Calculated properties

trigonal NiSeTe (P3m1), (11-20) surface plane, 3.7 Å film
functional: PBE
remark: doubtful: the gap is so narrow that the bands may be crossed or inverted
theoretical smallest valence-to-conduction band gap at the same k-point: 0.636 eV

monoclinic Bi4Sb2Te9 (C2/m), two-dimensional crystal, 1 layer
functional: HSE06@PBE
theoretical smallest valence-to-conduction band gap at the same k-point: 1.490 eV

Ge2N2O (Cmc21), (110) surface, 9.8 Å film
functional: HSE06@PBE
theoretical smallest valence-to-conduction band gap at the same k-point: 3.488 eV

hexagonal O2Ti (P6_222), (10-11) surface plane, 3.9 Å film
functional: PBEsol
theoretical smallest valence-to-conduction band gap at the same k-point: 2.698 eV
experiment: bulk O2Ti (anatase, I41/amd): smallest direct gap = 3.5 eV